Computed values

Compound & Space group & Case & Method & Calculated energy band gap [eV] & observed \\
\hline
Co$_2$NiCu$_3$Sn$_6$ & R$\bar{3}$ & under 8 GPa & HSE & 0.0 & - \\
GdCo$_3$B$_2$ & P6/mmm & - & HISS & 0.0 & - \\
BaMgAl$_3$ & I$\bar{4}$m2 & -1% axial strain in the [100] direction & PBEsol+D3(BJ) & 0.0 & - \\
stannite copper zinc germanium selenide & - & ε = -3.6% along [100], all other strain components zero & GGA-PBEsol & 0.0 & unstrained Cu2ZnGeSe4 (phase not stated): band gap = 1.6 eV (direct) \\
Ti$_2$Cr & Cmcm & +2.4% axial strain in the [010] direction & LDA & 0.0 & - \\
RhPtAs & F$\bar{4}$3m & - & vdW-DF3-opt1 & 0.0 & - \\
Pt6MgAl & Fm-3m & - & HISS+SOC & 0.0 & - \\
Mo2Ag2Cu & I4mm & +2.4% uniaxial strain along [001] & HSE & 0.0 & - \\
Zn$_2$Pb$_2$SnS$_5$ & R3m & - & PBEsol+U & 0.0 & - \\
O8 P2 Sr1 Ti1 & C2/m & on the lattice of SrHfP2O8 & HSE & 4.2 & unstrained O8 P2 Sr1 Ti1 (phase not stated): optical gap = 3.6 eV (UV absorption edge, UV-Vis absorption) \\
Sn2GeSi9 & P3m1 & - & SCAN & 0.0 & - \\
SnGeSiO6 & P312 & - & DD-r²SCANH & 5.6 & - \\